Simulation summary

r2SCAN on HSE06 geometries run on 4H-SiC [P63mc], Ge on Si's site next to vanadium (V, which isn't a vacancy) on Si's site, 4H polytype, charge 0, spin 1/2, on the hexagonal site of Si and the quasi-cubic site of Si, about Cs symmetry, nucleus: Si with 4 C at 1.87 to 1.89 Å, 3.05 Å from the atom with the most spin, mean of 2 alike finished: spin density integrated over the atom's Voronoi cell = 0.008 electrons
HSE06 run on monoclinic HfO2, silicon incorporated on the hafnium sublattice complexed with titanium incorporated on the hafnium sublattice (SiHf–TiHf), charge +1, spin 1/2, about C1 symmetry, nucleus: Hf with 7 O at 2.01 to 2.35 Å, 2.35 Å from the atom with the most spin (remark: a lower, rearranged state exists) finished: spin density integrated over the atom's Voronoi cell = -0.014 electrons, local s-channel spin population (PAW-sphere projection) = -0.001 electrons, N_p↑ − N_p↓ in the atom's PAW sphere = -0.001 electrons, d-orbital spin population in the atom's PAW sphere = -0.013 electrons